r2SCAN+U+rVV10 run on vanadium chloride V3Cl8 (C2/m) finished: E_form = -1.5 eV atom⁻¹
r²SCAN run on Li4SrCu3F12 (Im-3) finished: E_form = -2.7 eV atom⁻¹
r²SCAN run on calcium manganese copper arsenide CaMnCuAs2 (I-4m2) finished: E_form = -0.7 eV atom⁻¹
r²SCAN run on Hf-Zr-Sn compound Hf5Zr5Sn6 (Amm2) finished: E_form = -0.5 eV atom⁻¹
r2SCAN+rVV10 run on silver mercury bromide AgHgBr6 (P-1) finished: E_form = -0.2 eV atom⁻¹
r²SCAN run on Sc5Ni4Si6 (Immm) finished: E_form = -0.9 eV atom⁻¹
r²SCAN run on Hf-Fe-Ir compound Hf2Fe3Ir (P6_3/mmc) finished: E_form = -0.4 eV atom⁻¹
r²SCAN run on scandium nickel germanide Sc2NiGe3 (Cm) finished: E_form = -0.6 eV atom⁻¹
r2SCAN+rVV10 run on rubidium lead magnesium chloride Rb3PbMg2Cl9 (P-3m1) finished: E_form = -2.1 eV atom⁻¹
r²SCAN run on La-In-Al compound La5InAl2 (I4/mcm) finished: E_form = -0.4 eV atom⁻¹
r²SCAN run on Zn-In-Ga compound ZnIn2Ga2 (P4/mbm) finished: E_form = 0.1 eV atom⁻¹
r2SCAN+rVV10 run on silver titanium telluride AgTi2Te4 (P-1) finished: E_form = -0.7 eV atom⁻¹
r²SCAN run on HgTeO3 (P-1) finished: E_form = -0.8 eV atom⁻¹; vs lab value: HgTeO3 (phase not stated): formation enthalpy = -441.62 kJ/mol
r2SCAN+rVV10 run on BiPSb (P-1) finished: E_form = 0.1 eV atom⁻¹
r2SCAN+U run on FOV (Pnma) finished: E_form = -2.8 eV atom⁻¹
r²SCAN run on strontium indium germanide SrIn4Ge2 (Cmmm) finished: E_form = -0.2 eV atom⁻¹
r2SCAN+rVV10 run on FrLaHgTe3 (Cmcm) finished: E_form = -1.2 eV atom⁻¹
r²SCAN run on lithium samarium germanide Li2Sm2Ge3 (Cmcm) finished: E_form = -0.8 eV atom⁻¹
r2SCAN+U run on scandium plutonium fluoride ScPuF6 (Fm-3m) finished: E_form = -4.2 eV atom⁻¹
r2SCAN+rVV10 run on yttrium zirconium nitride Y3Zr2N4 (P-3m1) finished: E_form = -1.8 eV atom⁻¹
r²SCAN run on strontium calcium magnesium fluoride SrCa2MgF8 (P2/m) finished: E_form = -4.1 eV atom⁻¹
r²SCAN run on Ac2HN3Ti (Immm) finished: E_form = -1.4 eV atom⁻¹
r²SCAN run on Pd-Au-In compound Pd5Au4In (P4/mmm) finished: E_form = -0.2 eV atom⁻¹
r²SCAN run on yttrium ruthenium boride YRuB4 (Pbam) finished: E_form = -0.7 eV atom⁻¹